* Ba$_2$ScTaO$_6$ (Pmm2): DFT (PBEsol) m$_h$* (harmonic average over directions) 1.635 m_e
* SrAl$_2$SnO$_6$ (I-42m): DFT (PBEsol) m$_h$* (harmonic average over directions) 1.157 m_e
* ordered AlP$_{0.75}$As$_{0.25}$ (Pm), (100) in-plane biaxial strain of -1.5%: DFT (PBEsol) (remark: doubtful) m$_h$* (harmonic average over directions) 0.451 m_e
* Al$_3$PAsSb (P3m1): MS2 m$_h$* (harmonic average over directions) 0.288 m_e
* ordered Hf$_{0.5}$Ti$_{0.5}$S$_2$ (I4$_1$/amd): DFT (PBEsol) m$_h$* (harmonic average over directions) 0.862 m_e
* TiO$_2$ (P6$_2$22): DFT (r2SCAN) (remark: doubtful) m$_h$* (harmonic average over directions) 1.741 m_e [measured: TiO2 (anatase, I41/amd): hole mass 0.8 m_e]
* Ge3N4 (P31c), -0.8% biaxial strain in the (0001) plane: DFT (PBE) (remark: doubtful) m$_h$* (harmonic average over directions) 1.450 m_e, strain energy per atom 1.876 meV per atom
* corundum-type In2O3 (R-3c): BLYP (remark: doubtful) m$_h$* (harmonic average over directions) 1.712 m_e
* CsCl-type CsI (Pm-3m), at 4 GPa: DFT (PBE) m$_h$* (harmonic average over directions) 0.719 m_e
* Rb$_3$BrI$_2$ (P-3m1), lattice fixed to that of K$_3$BrI$_2$: WC m$_h$* (harmonic average over directions) 1.054 m_e
* orthorhombic SiSe$_2$ (Ibam), +1% biaxial strain parallel to (100), zero out-of-plane strain: r2SCAN+D3(BJ) m$_h$* (harmonic average over directions) 1.327 m_e, strain energy per atom 0.993 meV per atom, mean biaxial stress (tension positive) 0.615 GPa
* Na$_5$LiF$_6$ (C2/m): DFT (PBEsol) (remark: doubtful) m$_h$* (harmonic average over directions) 2.463 m_e
* SrCaTiO$_4$ (I4mm): RPBE m$_h$* (harmonic average over directions) 1.512 m_e
* Zr$_3$SiO$_8$ (C2/m): mBJ m$_h$* (harmonic average over directions) 3.073 m_e
* ordered Sn$_{0.125}$Si$_{0.875}$C (Cm), (001) in-plane biaxial strain of +0.5%: DFT (PBEsol) m$_h$* (harmonic average over directions) 0.651 m_e, strain energy per atom 0.837 meV per atom, mean biaxial stress (tension positive) 2.525 GPa
* ordered GaTe$_{0.25}$Se$_{0.75}$ (P3m1), +1% biaxial strain parallel to (0001), zero out-of-plane strain: PBE+D3 m$_h$* (harmonic average over directions) 0.156 m_e, strain energy per atom 1.754 meV per atom, mean biaxial stress (tension positive) 0.977 GPa
* ordered Al$_{0.25}$Ga$_{0.75}$N (P3m1), -2.25% strain applied along the [11-20] axis: DFT (r2SCAN) m$_h$* (harmonic average over directions) 0.553 m_e, strain energy per atom 5.661 meV per atom, uniaxial stress (tension positive) -7.369 GPa
* Cd$_2$Zn$_3$S$_4$Se (R3m), at 0.5 gigapascals: WC m$_h$* (harmonic average over directions) 0.322 m_e
* Mg2SnGeN4 (Pc), -1% uniaxial strain along [001]: DFT (PBE) m$_h$* (harmonic average over directions) 0.532 m_e
* Sn$_3$SiGe$_5$C$_9$ (P31m), (0001) in-plane biaxial strain of -1%: DFT (PBEsol) m$_h$* (harmonic average over directions) 0.389 m_e, strain energy per atom 3.591 meV per atom, mean biaxial stress (tension positive) -4.314 GPa
* SnGe$_2$O$_6$ (C222), at 4 gigapascals: DFT (r2SCAN) (remark: doubtful) m$_h$* (harmonic average over directions) 3.221 m_e
* Pb$_2$SnTiO$_6$ (P4mm): DFT (PBEsol) m$_h$* (harmonic average over directions) 0.577 m_e, G$_{VRH}$ 53.13 GPa, E$_{VRH}$ 139.0 GPa, C11 264.5 GPa, C12 82.43 GPa
* hexagonal ZnTe (P6$_3$mc): DFT (PBE) m$_h$* (harmonic average over directions) 0.215 m_e [measured: ZnTe (zincblende, F-43m): hole mass 0.65 m_e (300 K)]
* ordered WSe$_{1.5}$S$_{0.5}$ (Cm), (100) in-plane biaxial strain of +1.5%: optB88-vdW m$_h$* (harmonic average over directions) 0.769 m_e, strain energy per atom 6.478 meV per atom, mean biaxial stress (tension positive) 3.276 GPa
* GeSi$_2$O$_6$ (C2), -3% axial strain along [100] at fixed cross-section: DFT (PBEsol) (remark: doubtful) m$_h$* (harmonic average over directions) 3.640 m_e
* MgCd$_2$HgTe$_4$ (Amm2): DFT (PBE) m$_h$* (harmonic average over directions) 0.104 m_e, G$_{VRH}$ 12.94 GPa, E$_{VRH}$ 34.54 GPa
* Al$_4$TeSe$_2$S (P3m1): PBE+D3(BJ) m$_h$* (harmonic average over directions) 0.312 m_e
* rhombohedral Al$_4$C$_3$, (11-20) in-plane biaxial strain of +1.2%: WC m$_h$* (harmonic average over directions) 0.675 m_e
* BaAl$_2$ZrO$_6$ (I-42m): DFT (PBEsol) m$_h$* (harmonic average over directions) 0.976 m_e
* ScPb$_2$NbO$_6$ (Amm2), (100) in-plane biaxial strain of -4.5%: DFT (PBE) (remark: doubtful) m$_h$* (harmonic average over directions) 0.718 m_e
* α-Zn$_3$P$_2$, -2% strain applied along the [110] axis: DFT (PBE) (remark: doubtful: the gap is so narrow that the bands may be inverted) m$_h$* (harmonic average over directions) 0.188 m_e
* Hf$_2$ZrTiO$_8$ (C222), (001) in-plane biaxial strain of +4.5%: rev-vdW-DF2 (remark: doubtful) m$_h$* (harmonic average over directions) 1.879 m_e